First-principles data

DFT (LDA) gives half-Heusler NbRuSb (under biaxial strain of -1.2% in the (001) plane) a calculated energy band gap of 0.27 eV. DFT (LDA) predicts that monoclinic In3GaN2As2 (#8) (under biaxial strain of -0.5% in the (010) plane) has a calculated energy band gap of 0.00 eV. hybrid DFT (HSE06) predicts that trigonal ordered Mg0.5Hg0.5S (#156) (ε = +2.25% along [1-100], all other strain components zero) has a calculated energy band gap of 1.43 eV. GW (G0W0@r²SCAN) gives cubic Hf3N4 (I-43d) a calculated energy band gap of 1.62 eV. When it is measured, the band gap is 1.8 eV (cubic (c-Hf3N4)).